Computed values

Compound	Symmetry	Case	Functional	Remark	Result
CrIrNi	-	(010) film, about 8 Å thick (on the ordered crystal's own axes), with V for the outermost Cr	DFT-LDA	-	workfunction 5.2 eV
PdRuAs	F-43m	(110) facet, 10.1 Å thick	hybrid DFT (HSE06)	-	DOS within ~0.2 eV of E_F 0.419 states/eV per atom
Nb2Ta9	C2/m	(110) facet, 8.9 Å thick	hybrid DFT (HSE06)	-	DOS within ~0.2 eV of E_F 0.877 states/eV per atom
PtRh2Mg	P4/mmm	V_Pt⁰, supercell of 32 atoms	rMS-RPBEl	-	DOS within ~0.4 eV of E_F 0.880 states/eV per atom
Nb5Ge2Sb	Fmmm	Cd_Sb, 1-in-4 replacement	DFT (PBEsol)	-	substitution energy 1.3 eV
PdPtMgGe	F-43m	-	DFT (PBEsol)	-	DOS within ~0.2 eV of E_F 0.416 states/eV per atom; avg. Fermi velocity v_F 6.832 10⁵ m/s
Sn3Si4C3	P1	O_i⁰, 30-atom supercell, elemental reference states	hybrid DFT (HSE06)	doubtful: it includes the strain energy of another functional's geometry	energy of formation -2.7 eV
6H-FeBaO3	-	-	mBEEF	-	DOS within ~0.4 eV of E_F 0.222 states/eV per atom; spin polarization near E_F -99.61 %; maximum site-projected spin moment 3.871 Bohr magnetons
Nb2SrBa3O9	P-3m1	Y_Ba (12-fold site), 1-in-9 replacement	DFT (r2SCAN)	-	substitution energy 1.3 eV
Sc4C3	I-43d	Y_Sc, 1-in-32 replacement	hybrid DFT (HSE06)	-	substitution energy 0.8 eV
ScAgTiSe4	Imma	-	TM	doubtful: it includes the strain energy of another functional's geometry	E_form -1.1 eV atom⁻¹
K2NiF4-type Ca2SiO4	I4/mmm	(100) facet, 5.3 Å thick	PBEsol+D3(BJ)	doubtful: it includes the strain energy of another functional's geometry	surface energy 1.8 J/m2
Nb4CrN5	I4/m	(110) surface, 9.7 Å film	r2SCAN+rVV10	-	DOS within ~0.2 eV of E_F 0.399 states/eV per atom; spin polarization near E_F 4.24 %; maximum site-projected spin moment 2.508 Bohr magnetons
In7Sn3	P63mc	Mg substituting for In (6-fold site), 1 in 28	vdW-DF2	-	DOS within ~0.4 eV of E_F 0.610 states/eV per atom
TiTaMoAl	P4mm	(110) surface, 6.9 Å film	PET-MAD-S 1.6 (machine-learned potential)	-	surface energy 2.4 J/m2
InCdPSe	R3m	-	DFT-LDA	-	computed lowest direct band-gap energy E_dir 0.272 eV
PtTi	P4/mmm	(110) facet, 17.7 Å thick	DFT (r2SCAN)	-	mean nearest-neighbour (NN) spacing 2.751 Å; vertical distance between the film's topmost and bottommost nuclei 16.22 Å; shortest interatomic contact 2.684 Å
Sr5BaO6	C2/m	(010) facet, 5.5 Å thick	hybrid DFT (HSE06)	-	ionisation energy 3.4 eV
Sr2GeO4	P21/c	Bi substituting for Sr (8-fold site), 1 in 8	hybrid DFT (HSE06)	doubtful: differences from other cells or methods may come from unequal k-meshes, smearings or other settings	maximum site-projected spin moment 0.200 Bohr magnetons
Zn2Rh3Ba	P6/mmm	-	hybrid DFT (HSE06)	-	K_0 113 GPa
Rh3Ir7	C2/m	(110) facet, 11.0 Å thick	OFR2	-	DOS within ~0.2 eV of E_F 1.228 states/eV per atom
Ti4IrAu	P4/mmm	Cu substituting for Ir, 1 in 4	hybrid DFT (HSE06)	-	DOS within ~0.4 eV of E_F 0.369 states/eV per atom
ordered NaBr0.2I0.8	I4/mmm	S_I (site 2 of 2), 1-in-12 replacement	r2SCAN+D4	-	net spin magnetisation per cell 1 Bohr magnetons; maximum site-projected spin moment 0.751 Bohr magnetons
Cu5Rh	-	(010)-oriented film, with a thickness of about 7 Å	DFT (r2SCAN)	-	workfunction 4.7 eV